AlHfNiPd [P-3m1]; MACE-MPA-0 (machine-learned potential); shear modulus (Hill average) 59.00 GPa; Young's modulus (Hill average) 157.3 GPa; elastic constant C11 237.2 GPa; elastic constant C12 112.6 GPa; elastic constant C13 107.2 GPa; elastic constant C33 288.3 GPa
FSeZn (100) surface [C2], thickness t = 13.6 Å; HSEsol; electron affinity 4.05 eV
Eu2SiS4 [P21/m]; SOGGA; largest spin moment on one atom 6.639 μB
Zr2Ir3In2 [R-3m]; DFT (r2SCAN); density of states within about 0.4 eV of the Fermi level 0.310 states/eV per atom
Cr4V5 [I4/mmm]; DFT (r2SCAN); volume 12.3 Å³ per atom
Y2GaSnGe [P21/m], Al substituting for Ga, 1 in 6; DFT (r2SCAN); substitution energy 0.40 eV
ordered In0.125Al0.875N [Cm], neutral indium interstitial, 32-atom simulation cell, with respect to the elemental phases; DFT-PBEsol; formation energy 10.77 eV
MnFe8 [I4/mmm]; DFT (r2SCAN); magnetic moment 2.12 μB per atom
ordered GaAs0.6Sb0.4 (100) surface [I-4m2], thickness t = 8.3 Å; hybrid DFT (HSE06); electron affinity 3.85 eV
InNiPdY (110) surface [F-43m], thickness t = 9.3 Å; r2SCAN+rVV10; surface energy 1.30 J/m²
La2GaN3 [C2/c], (001) surface, 11.9 Å film; hybrid DFT (HSE06); mean distance to the nearest neighbour 2.092 Å; distance between the film's outermost nuclei 10.87 Å; shortest distance between two atoms 1.900 Å
Co4In3PbSn4 [Amm2]; r2SCAN+rVV10; density of states within about 0.4 eV of the Fermi level 0.678 states/eV per atom; energy of mixing from CoInSn and CoSnPb in the P4/mbm structure 3.669 meV/atom